Task: estimate the hybrid DFT (HSE06) result for an added B atom (bonded to 3 Si at 2.00 to 2.02 Å; 1.0 Å into the Si from the interface) at a Si dangling bond (backed by three Si, a model of the Pb1 centre) with B in place of the Si (charge -1; spin moment 1 μB; 1.0 Å into the Si from the interface) in a stack of SiO2/Si(001) stack (remark: one small model of the interface).
Answer: IAO-derived net atomic charge q(B) in the ground state -0.83 e